Calculated properties

r2SCAN shifted to the HSE06 gap gives Sr$_3$Si$_4$ (P4$_2$/mnm, no. 136) a calculated energy difference ΔE (absorption onset minus band gap) of 0.28 eV, a lowest photon energy with direct absorption coefficient α$_{dir}$ ≥ 10 μm⁻¹ of 0.84 eV, a direct absorption coefficient at 589 nm of 46 per μm and a theoretical maximum power conversion efficiency of a 0.5 μm thick solar cell from direct absorption of 7.4 %.